First-principles data

## Sr3Mg4Au4 in Immm, neutral Mg-on-Sr antisite (14-fold site), 33-atom cell, from the pure elements
r2SCAN+SOC results
remark: doubtful: it includes the strain energy of another functional's geometry
formation enthalpy: 1.52 eV

## Sb3Se2 in R-3m, neutral Sb-site vacancy (3-fold site), 35-atom simulation cell, Sb-rich chemical potentials
r2SCAN+D3(BJ)+SOC results
remark: doubtful: it includes the strain energy of another functional's geometry
formation enthalpy: 0.67 eV

## LaNiGe in P6_3/mmc, neutral Ni-site vacancy, pure-element reservoirs, 24-atom supercell
OFR2 results
remark: doubtful: it includes the strain energy of another functional's geometry
formation enthalpy: 0.94 eV

## MgSc2Sn in P4/mmm, neutral Mg-site vacancy, pure-element reservoirs, 32-atom supercell
DFT-PBEsol results
formation enthalpy: 1.11 eV